YScPt₂Ga₂ in P3̄m1; DFT (r2SCAN); bulk resistivity at room temperature: 30.0 μΩ·cm
Nb3Si2 in P4/mbm; DFT (r2SCAN); bulk resistivity at room temperature: 45.0 μΩ·cm
Ti₃TaN₄ in Pm3̄m; DFT (r2SCAN); bulk resistivity at room temperature: 24.0 μΩ·cm
NbW₅ in Cmmm; PBEsol with spin–orbit coupling; bulk resistivity at room temperature: 5.0 μΩ·cm
L21 Ir₂MnGa; DFT-PBEsol; bulk resistivity at room temperature: 29.0 μΩ·cm
Sr3Ir4Sn4 in I-43m; PBEsol with spin–orbit coupling; bulk resistivity at room temperature: 140.0 μΩ·cm
YAgSn in P63mc; PBEsol with spin–orbit coupling; bulk resistivity at room temperature: 28.0 μΩ·cm
Zr₄AlC₂S in P6̄m2; DFT (r2SCAN); bulk resistivity at room temperature: 27.0 μΩ·cm
SmNi2As2 in P4/nmm; DFT (r2SCAN); bulk resistivity at room temperature: 30.0 μΩ·cm
LaNiGe₂ in Cmcm; DFT (r2SCAN); bulk resistivity at room temperature: 25.0 μΩ·cm
ZrTaC2 in R-3m; DFT (r2SCAN); bulk resistivity at room temperature: 17.0 μΩ·cm
CaRh₃B₂ in P6/mmm; DFT (r2SCAN); bulk resistivity at room temperature: 9.3 μΩ·cm
Ba₂PdPtIn₄ in Amm2; DFT (r2SCAN); bulk resistivity at room temperature: 31.0 μΩ·cm
moncheite (platinum ditelluride); DFT (r2SCAN); bulk resistivity at room temperature: 33.0 μΩ·cm
YMn₂Si₂ in I4/mmm; DFT-PBEsol; bulk resistivity at room temperature: 30.0 μΩ·cm
Mo₂GaC MAX phase in P6₃/mmc; DFT (r2SCAN); bulk resistivity at room temperature: 32.0 μΩ·cm